Calculated properties

With DFT (PBEsol), we obtain for Ru a near-Fermi-level density of states (DOS, window half-width ≈ 0.2 eV) of 0.768 states/eV per atom and a mean Fermi speed of 6.998 10⁵ m/s. Calculations on Fe3Mn(010) surface (#65) (6.0 Å thick) with DFT (r2SCAN) yield a near-Fermi-level density of states (DOS, window half-width ≈ 0.2 eV) of 1.014 states/eV per atom, a spin polarization near EF of -61.25 % and a highest spin magnetic moment among all atomic sites of 3.537 Bohr magnetons.